Computed values

BiInS3 in Pnma was studied in r2SCAN+rVV10 and r2SCAN, where its position of the strongest Raman peak equals 274 cm^-1, its percentage of the total Raman spectral area in the strongest line equals 37, its scattering efficiency of the strongest Raman line equals 7400 ×10⁻⁹ per cm per sr, its combined scattering efficiency of all Raman-active modes equals 20000 ×10⁻⁹ per cm per sr and its isotropic average of the electronic dielectric tensor equals 8.77. LiAlSe2 in Pna21 was studied in DFT (r2SCAN), where its position of the strongest Raman peak equals 165 cm^-1, its percentage of the total Raman spectral area in the strongest line equals 49, its scattering efficiency of the strongest Raman line equals 300 ×10⁻⁹ per cm per sr, its combined scattering efficiency of all Raman-active modes equals 610 ×10⁻⁹ per cm per sr and its isotropic average of the electronic dielectric tensor equals 4.55. Within r2SCAN+rVV10 and r2SCAN, tetragonal ZnAl2Te4 in P-42m is found to have a position of the strongest Raman peak of 119 cm^-1, a percentage of the total Raman spectral area in the strongest line of 60, a scattering efficiency of the strongest Raman line of 4400 ×10⁻⁹ per cm per sr, a combined scattering efficiency of all Raman-active modes of 7300 ×10⁻⁹ per cm per sr and an isotropic average of the electronic dielectric tensor of 7.42. Zn2MoO4(TeO3) in P21 was studied in DFT (r2SCAN), where its position of the strongest Raman peak equals 934 cm^-1, its percentage of the total Raman spectral area in the strongest line equals 24, its scattering efficiency of the strongest Raman line equals 370 ×10⁻⁹ per cm per sr, its combined scattering efficiency of all Raman-active modes equals 1500 ×10⁻⁹ per cm per sr and its isotropic average of the electronic dielectric tensor equals 3.82. Within DFT (r2SCAN), IrP3O9 in P-1 is found to have a position of the strongest Raman peak of 261 cm^-1, a percentage of the total Raman spectral area in the strongest line of 14, a scattering efficiency of the strongest Raman line of 46 ×10⁻⁹ per cm per sr, a combined scattering efficiency of all Raman-active modes of 330 ×10⁻⁹ per cm per sr and an isotropic average of the electronic dielectric tensor of 2.78. Within r2SCAN+rVV10 and r2SCAN, orthorhombic InAsSe3 in Cmc21 is found to have a position of the strongest Raman peak of 102 cm^-1, a percentage of the total Raman spectral area in the strongest line of 19, a scattering efficiency of the strongest Raman line of 16000 ×10⁻⁹ per cm per sr, a combined scattering efficiency of all Raman-active modes of 87000 ×10⁻⁹ per cm per sr and an isotropic average of the electronic dielectric tensor of 11.97. Within r2SCAN+rVV10 and r2SCAN, rhombohedral Mg3Ga2Se6 in R3 is found to have a position of the strongest Raman peak of 111 cm^-1, a percentage of the total Raman spectral area in the strongest line of 51, a scattering efficiency of the strongest Raman line of 930 ×10⁻⁹ per cm per sr, a combined scattering efficiency of all Raman-active modes of 1800 ×10⁻⁹ per cm per sr and an isotropic average of the electronic dielectric tensor of 5.23. Within DFT (r2SCAN), hexagonal Sr7H12Br2 in P-6 is found to have a position of the strongest Raman peak of 660 cm^-1, a percentage of the total Raman spectral area in the strongest line of 24, a scattering efficiency of the strongest Raman line of 48 ×10⁻⁹ per cm per sr, a combined scattering efficiency of all Raman-active modes of 200 ×10⁻⁹ per cm per sr and an isotropic average of the electronic dielectric tensor of 3.77. Ag2CdO4 in I41/a was studied in DFT (r2SCAN), where its position of the strongest Raman peak equals 467 cm^-1, its percentage of the total Raman spectral area in the strongest line equals 70, its scattering efficiency of the strongest Raman line equals 14000 ×10⁻⁹ per cm per sr, its combined scattering efficiency of all Raman-active modes equals 19000 ×10⁻⁹ per cm per sr and its isotropic average of the electronic dielectric tensor equals 8.78. monoclinic Rb2(OH)Br in P21/m was studied in r2SCAN+rVV10 and r2SCAN, where its position of the strongest Raman peak equals 3750 cm^-1, its percentage of the total Raman spectral area in the strongest line equals 54, its scattering efficiency of the strongest Raman line equals 33 ×10⁻⁹ per cm per sr, its combined scattering efficiency of all Raman-active modes equals 61 ×10⁻⁹ per cm per sr and its isotropic average of the electronic dielectric tensor equals 2.46. Within DFT (r2SCAN), monoclinic SrZnB2O5 in C2 is found to have a position of the strongest Raman peak of 407 cm^-1, a percentage of the total Raman spectral area in the strongest line of 23, a scattering efficiency of the strongest Raman line of 18 ×10⁻⁹ per cm per sr, a combined scattering efficiency of all Raman-active modes of 80 ×10⁻⁹ per cm per sr and an isotropic average of the electronic dielectric tensor of 2.88. Within DFT (r2SCAN), tetragonal Zr3GeO8 in I-42m is found to have a position of the strongest Raman peak of 332 cm^-1, a percentage of the total Raman spectral area in the strongest line of 22, a scattering efficiency of the strongest Raman line of 130 ×10⁻⁹ per cm per sr, a combined scattering efficiency of all Raman-active modes of 600 ×10⁻⁹ per cm per sr and an isotropic average of the electronic dielectric tensor of 4.78.